Computed values

We ran rVV10 on Cu2Te3 (R-3m) and found that its min. optical phonon freq. at Γ (imag. as negative) is -30.21 cm^-1.